Simulation summary

[HSE06] scheelite-type VYO4 [I4_1/a], -1% uniaxial strain along [001]: calculated band gap = 4.39 eV [experimental value: unstrained VYO4 (I41/amd): band gap 3.7 eV (phosphor host, Eu activated)]
[MACE-MPA-0 (machine-learned potential)] Co2CaSiSb [I4mm]: shear modulus (Hill average) = 46.24 GPa, Young's modulus (Hill average) = 116.5 GPa, elastic constant C11 = 147.3 GPa, elastic constant C12 = 46.73 GPa, elastic constant C13 = 57.55 GPa, elastic constant C33 = 113.5 GPa